DFT results

| compound | symmetry | method | result |
|---|---|---|---|
| Li2Si2O5 (LS2) | No. 60 | DD-r²SCANH | excess of the least direct gap over the band gap by DD-r2SCANH 0.14 eV |
| Bi2Np | No. 64 | r²SCAN | largest atomic moment 3.88 μB; magnetisation 0.00 T; size of the spin polarisation at Fermi level 0.0 %; lead of parallel spins over the best other order -8 meV per magnetic atom |
| BeK2O2 | No. 14 | an optimally tuned hybrid | calculated band gap 6.32 eV |
| RuLu2 | No. 140 | GGA-PBE | density 10.96 g/cm³; energy above competing phases -11 meV/atom; cohesive energy 5.42 eV/atom; states at Fermi level 0.54 per eV per atom |